compound; case; theory; remark; result
otherwise H-covered diamond(111); reaction CH3* + H* → CH4(g) (recombinative desorption) at two neighbouring top atoms (C-CH3 and C-H), 0.88 nm² cell; transition-state theory on HSE06-D3(BJ)//r²SCAN+rVV10; "r2SCAN+rVV10 missed its lab check on barriers; a spin crossing wasn't calculated"; "log_10 of the elementary rate constant k in s⁻¹ for passage over the barrier at T = 700 °C -3.3; log_10 of the elementary rate constant k in s⁻¹ for passage over the barrier at T = 900 °C 0.0; log_10 of the elementary rate constant k in s⁻¹ for passage over the barrier at T = 1100 °C 2.3"
low-quartz SiO₂ (0001) surface covered with geminal silanols at 9.7 OH groups per nm²; "etch step (*O)SiF3 + HF(g) + MeOH(g) → *OH + CH3OH(g) + SiF4(g) (HF breaking the last Si-O back bond, with MeOH as the proton's relay; once the site has reacted with 1 HF), 1.44 nm² surface cell"; transition-state theory on HSE06-D3(BJ)//r²SCAN+rVV10 with a CCSD(T) cluster correction; r2SCAN+rVV10 missed its lab check on barriers; "log base 10 of the per-second reaction rate constant of the adsorbed species at 25 °C -12.3; log base 10 of the per-second reaction rate constant of the adsorbed species at 250 °C -2.9; log base 10 of the per-second reaction rate constant of the adsorbed species at 600 °C 2.2"
dimer-reconstructed Si(100)-(2×1) surface with each dimer atom capped by one Cl; "etch step (*Si)SiCl3 + Br(g) → *Si• + SiBrCl3(g) (Br• breaking the last Si-Si back bond; once the site has reacted with 2 Cl2), 1.18 nm² surface cell"; transition-state theory on HSE06-D3(BJ)//r²SCAN+rVV10 with a ωB97M-V cluster correction; "r2SCAN+rVV10 missed its lab check on barriers; a lower path may exist; includes the strain of a crowded layer; semilocal DFT tends to lower or remove radicals' barriers"; "log10 of the kinetic constant in s⁻¹ for the adsorbed molecule passing over the barrier at 25 °C -1.1; log10 of the kinetic constant in s⁻¹ for the adsorbed molecule passing over the barrier at 250 °C 4.8"
β-phase Si₃N₄ (0001) surface functionalized with chlorine at 6.0 atoms/nm² and NH at 6.0 groups/nm²; etch step (*N)2(*NH)SiCl + HF(g) + HF(g) → (*N)2SiClF + *NH2 + HF(g) (HF breaking the Si-N back bond (to *NH), with a second HF as the proton's relay), 1.50 nm² surface cell; transition-state theory on HSE06-D3(BJ)//r²SCAN+rVV10; "r2SCAN+rVV10 missed its lab check on barriers; a higher saddle may lie on the way; the path runs on past a lower adduct; the products lie above the transition state; this method's largest rise lies between other states"; "log base 10 of the per-second reaction rate constant of the adsorbed species at 25 °C -18.2; log base 10 of the per-second reaction rate constant of the adsorbed species at 250 °C -5.4; log base 10 of the per-second reaction rate constant of the adsorbed species at 600 °C 1.4"
AlSb (110) surface, otherwise clean; reaction CH3* + H* → CH4(g) (recombinative desorption) at two bonded surface atoms (Al-CH3 and Sb-H), 1.61 nm² surface cell; transition-state theory on RPBE//r²SCAN+rVV10; r2SCAN+rVV10 missed its lab check on barriers; "log10 of the rate coefficient for crossing the barrier, in s⁻¹, at 400 °C 4.2; log10 of the rate coefficient for crossing the barrier, in s⁻¹, at 550 °C 5.7; log10 of the rate coefficient for crossing the barrier, in s⁻¹, at 700 °C 6.8"
hydroxylated monoclinic HfO2(-111), with 2.3 terminal OH and 2.3 bridging OH per nm²; "reaction O-H* + O-AlMe2* → (O)2AlMe* + CH4 (later ligand exchange; following O-H* + AlMe3 → O-AlMe2* + CH4; the grafted Al is bonded to one O and one OH of the surface), 1.31 nm² cell"; transition-state theory on r²SCAN+rVV10; this method missed its lab check on barriers; "log_10 of the elementary rate constant k in s⁻¹ for passage over the barrier at T = 100 °C -2.8; log_10 of the elementary rate constant k in s⁻¹ for passage over the barrier at T = 200 °C 0.6; log_10 of the elementary rate constant k in s⁻¹ for passage over the barrier at T = 300 °C 2.8; log_10 of the elementary rate constant k in s⁻¹ for passage over the barrier at T = 400 °C 4.4"
otherwise clean GaAs(110); reaction H* + H* → H2(g) (recombinative desorption) at two bonded surface atoms (Ga-H and P-H), 1.35 nm² cell; transition-state theory on RPBE//r²SCAN+rVV10; "r2SCAN+rVV10 missed its lab check on barriers; a higher saddle may lie on the way"; "log10 of the rate coefficient for crossing the barrier, in s⁻¹, at 400 °C 1.7; log10 of the rate coefficient for crossing the barrier, in s⁻¹, at 550 °C 3.8; log10 of the rate coefficient for crossing the barrier, in s⁻¹, at 700 °C 5.3"
adsorbate-free β-Mo₂N(001); "etch step *NH + HBr(g) → Br (on 3 Mo) + *NH-H (HBr splitting its H-Br bond; once the site has reacted with 1 HBr), 1.44 nm² surface cell"; transition-state theory on r²SCAN+rVV10; "not checked against measurements; a barrierless path may exist; a higher saddle may lie on the way; a lower path may exist; r2SCAN+rVV10's magnetism here may be an artefact; the saddle covers only a later part of the step; the surface is metastable, as it has a lower form"; "log10 of the barrier-crossing rate constant in s⁻¹ from the initial state, 25 °C -11.8; log10 of the barrier-crossing rate constant in s⁻¹ from the initial state, 250 °C -1.1; log10 of the barrier-crossing rate constant in s⁻¹ from the initial state, 600 °C 4.6"
Ge(111) surface with each topmost Ge atom bonded to one H atom; "etch step (*Ge)GeF3 + HF(g) + H2O(g) → *GeH + GeF4(g) + H2O(g) (HF breaking the last Ge-Ge back bond, with H2O as the proton's relay; once the site has reacted with 2 HF), 1.25 nm² surface cell"; transition-state theory on HSE06-D3(BJ)//r²SCAN+rVV10; "r2SCAN+rVV10 missed its lab check on barriers; a barrierless path may exist; a lower path may exist; other bonds change too; the products lie above the transition state"; "log base 10 of the per-second reaction rate constant of the adsorbed species at 25 °C -23.2; log base 10 of the per-second reaction rate constant of the adsorbed species at 250 °C -8.3; log base 10 of the per-second reaction rate constant of the adsorbed species at 600 °C -0.3"
bixbyite-structure Y₂O₃(111) surface hydroxylated with 3.1 bridge-bonded OH per nm²; "reaction O-Y(C5H5)2* + H2O → O-Y(C5H5)(OH)* + CpH (co-reactant's ligand exchange; following O-H* + YCp3 → O-Y(C5H5)2* + CpH; the grafted Y is bonded to one O and one OH of the surface), 1.94 nm² surface cell"; transition-state theory on rev-vdW-DF2//r²SCAN+rVV10; "r2SCAN+rVV10 missed its lab check on barriers; the barrier may be largely the molecule's release from another site"; log10[k(400 °C)/s⁻¹], starting from the adsorbed state 5.9
GaN (101̄0) surface, otherwise clean; reaction CH3* + H* → CH4(g) (recombinative desorption) at two bonded surface atoms (In-CH3 and N-H), 1.32 nm² surface cell; transition-state theory on RPBE//r²SCAN+rVV10; r2SCAN+rVV10 missed its lab check on barriers; "log10 of the rate coefficient for crossing the barrier, in s⁻¹, at 700 °C 0.0; log10 of the rate coefficient for crossing the barrier, in s⁻¹, at 900 °C 2.2; log10 of the rate coefficient for crossing the barrier, in s⁻¹, at 1100 °C 3.8"
Si0.5Ge0.5(100)-(2×1), with one Cl on each dimer atom; "etch step (*Si)GeCl3 → *SiCl + GeCl2(g) (GeCl2 leaving; once the site has reacted with 2 HCl), at the Ge that starts bonded to Cl at 2.15, Cl at 2.15, Cl at 2.15 and Si at 2.43 Å, whose 2.15 Å bond breaks, whose 2.43 Å bond breaks, 1.22 nm² cell"; transition-state theory on r²SCAN+rVV10; "this method missed its lab check on barriers; includes the strain of a crowded layer; one random arrangement of the alloy"; "log10 rate constant for passage through the transition state (s⁻¹, T = 25 °C) -1.7; log10 rate constant for passage through the transition state (s⁻¹, T = 250 °C) 4.6; log10 rate constant for passage through the transition state (s⁻¹, T = 600 °C) 7.9"
hydroxylated α-Al2O3(0001), with 15.3 bridging OH per nm²; "reaction O-H* + (O)2BCl* → (O)3B* + HCl (later ligand exchange; following O-H* + BCl3 → O-BCl2* + HCl and then O-H* + O-BCl2* → (O)2BCl* + HCl; the grafted B is bonded to two O and one OH of the surface), 1.37 nm² cell"; transition-state theory on ωB97M-V//r²SCAN+rVV10; "r2SCAN+rVV10 missed its lab check on barriers; the products lie above the transition state"; "log10 of the rate coefficient for crossing the barrier, in s⁻¹, at 100 °C 10.0; log10 of the rate coefficient for crossing the barrier, in s⁻¹, at 200 °C 10.6; log10 of the rate coefficient for crossing the barrier, in s⁻¹, at 300 °C 11.0; log10 of the rate coefficient for crossing the barrier, in s⁻¹, at 400 °C 11.3"
LaF₃(0001) surface; ligand transfer F* + Al(CH3)2(OCH3) → OCH3* + AlF(CH3)2, which hands OCH3 to a top La atom (originally bonded to 9 F), 1.33 nm² surface cell; transition-state theory on r²SCAN+rVV10; "this method missed its lab check on barriers; a higher saddle may lie on the way; a lower path may exist; other bonds change too; the products lie above the transition state"; "log10 of the kinetic constant in s⁻¹ for the adsorbed molecule passing over the barrier at 150 °C -2.8; log10 of the kinetic constant in s⁻¹ for the adsorbed molecule passing over the barrier at 250 °C 0.1; log10 of the kinetic constant in s⁻¹ for the adsorbed molecule passing over the barrier at 350 °C 2.0"
fluorinated wurtzite ZnO(101̄0) with 11.9 F/nm²; ligand transfer F* + CH3COCl → Cl* + CH3COF, which hands Cl to a top Zn atom (originally bonded to 4 F and 1 O), 1.34 nm² surface cell; transition-state theory on ωB97M-V//r²SCAN+rVV10; "r2SCAN+rVV10 missed its lab check on barriers; a higher saddle may lie on the way; other bonds change too; the barrier may be largely the molecule's release from another site; the surface is metastable, as it has a lower form"; "log10 of the kinetic constant in s⁻¹ for the adsorbed molecule passing over the barrier at 150 °C 9.0; log10 of the kinetic constant in s⁻¹ for the adsorbed molecule passing over the barrier at 250 °C 9.6; log10 of the kinetic constant in s⁻¹ for the adsorbed molecule passing over the barrier at 350 °C 10.1"
GaAs(100)-(2×2), ending in As dimers with one H each; etch step *Ga + *AsH + HF(g) + H2O(g) → *Ga-F + *AsH-H + H2O(g) (HF splitting its H-F bond over Ga and AsH, with H2O as the proton's relay), 1.28 nm² cell; transition-state theory on rev-vdW-DF2//r²SCAN+rVV10; not checked against measurements; "log10 of the kinetic constant in s⁻¹ for the adsorbed molecule passing over the barrier at 25 °C -3.2; log10 of the kinetic constant in s⁻¹ for the adsorbed molecule passing over the barrier at 250 °C 3.0; log10 of the kinetic constant in s⁻¹ for the adsorbed molecule passing over the barrier at 600 °C 6.2"